Simulation summary

DFT (LDA) run on C₁₀H₆Cl₂N₂S₂ [P1̄], P = 1 GPa finished: average electron effective mass = 0.91 m_0
DFT-HSE06 run on akimotoite (magnesium metasilicate), uniaxially strained by -4.5% along [11̄00], zero transverse strain finished: average electron effective mass = 0.41 m_0
DFT-r2SCAN run on LaSH [P6̄m2] finished: average electron effective mass = 0.41 m_0
DFT (LDA) run on C₆Cl₈O₄ [P1̄], P = 3 GPa finished: average electron effective mass = 4.31 m_0
TM run on Cu₄Al₂InBS₈ [C2], +1% equibiaxial strain in (001) finished: average electron effective mass = 0.22 m_0
HISS run on C₆H₈N₂O₂Se [P2₁/c], lattice parameters set to C₆H₈N₂O₂S values (remark: doubtful: the k-points may have missed a band edge, or a crossing of bands) finished: average electron effective mass = 1.83 m_0
DFT-r2SCAN run on Hg₃Be₂S₅ [R3m] finished: average electron effective mass = 0.11 m_0
DFT-PBEsol run on Mg3ZnCd2S4Se2 [P1] finished: average electron effective mass = 0.19 m_0